Calculated properties

La3In5O12 [Ia-3d] by r2SCAN+rVV10 -> shear modulus μ 53 GPa, Young's modulus 141 GPa
Nb3Se4 [#176] by r2SCAN+D4 -> shear modulus μ 46 GPa, Young's modulus 117 GPa
CdC6O2N10H8 [#43] by r2SCAN+rVV10 -> shear modulus μ 9 GPa, Young's modulus 23 GPa
MgCdZn2O4 [#31] by DFT-r2SCAN -> shear modulus μ 36 GPa, Young's modulus 98 GPa
CuAl2AsSe2 [I-4m2] by DFT-r2SCAN -> shear modulus μ 35 GPa, Young's modulus 90 GPa
Sr4Zr3TiO12 [#123] by DFT-r2SCAN -> shear modulus μ 102 GPa, Young's modulus 254 GPa
Sc2SbO [#59] by DFT-r2SCAN -> shear modulus μ 34 GPa, Young's modulus 93 GPa
CdAsP [#24] by DFT-r2SCAN -> shear modulus μ 25 GPa, Young's modulus 64 GPa
tungsten trioxide [#14] by DFT-r2SCAN -> shear modulus μ 48 GPa, Young's modulus 108 GPa
Nd2BiO2 [I4/mmm] by DFT-PBEsol -> shear modulus μ 34 GPa, Young's modulus 89 GPa
lanthanum chromium borate [#155] by r2SCAN+U -> shear modulus μ 71 GPa, Young's modulus 188 GPa
BiP5 [#11] by DFT-r2SCAN -> shear modulus μ 31 GPa, Young's modulus 77 GPa